Compound & System & Method & Result \\
\hline
[VOF$_{2}$(HF)(H$_{2}$O)$_{2}$]⁺ dissolved in water & distorted octahedral, singlet & ωB97M-V/SMD//B3LYP-D4 with no outer waters & lowest V–F Wiberg bond index 0.81; WBI_max(V–F) 0.82; Wiberg bond order from V to HF 0.07; Wiberg bond index (WBI) of the V–oxo bond 2.23; smallest Wiberg bond order among the V–OH2 bonds 0.35; maximum vanadium–water bond order (Wiberg) 0.41 \\
aqueous [VF2(H2O)4]⁺ & octahedral, triplet & ωB97M-V/SMD//B3LYP-D4 with no outer waters & lowest V–F Wiberg bond index 0.64; WBI_max(V–F) 0.65; smallest Wiberg bond order among the V–OH2 bonds 0.26; maximum vanadium–water bond order (Wiberg) 0.30 \\
[VF$_{7}$]²⁻ dissolved in water & pentagonal bipyramidal, singlet & ωB97M-V/SMD//B3LYP-D4 with no outer waters & lowest V–F Wiberg bond index 0.62; WBI_max(V–F) 0.74 \\
aqueous [VF5(H2O)]²⁻ & octahedral, triplet & ωB97M-V/SMD//B3LYP-D4 with no outer waters & lowest V–F Wiberg bond index 0.41; WBI_max(V–F) 0.46; Wiberg bond index for V–O(aqua) 0.21 \\